DFT results

According to r²SCAN with a full core hole, an O atom (neighbours Ga at 1.84 Å (which has 4 O), Ga at 1.84 Å (4 O), Zn at 2.02 Å (4 O)) in underdense amorphous InGaZnO4 of density 5.24 g/cm³ (quenched structure 7, no defects, broadening of 1 eV, energy axis shifted so the ZnO peak matches experiment) (remark: such values missed their lab check; a learned potential made the glass) has an E_onset (O K-edge, σ = 0.25 Mb) of 532.59 eV, an absorption-weighted mean photon energy ⟨E⟩ at the O K edge from 528 to 548 eV of 538.45 eV, a location of the 1st of 2 maxima in the O K-edge absorption cross-section of 535.3 eV and an O K-edge XAS peak position (peak 2 of 2) of 546.6 eV.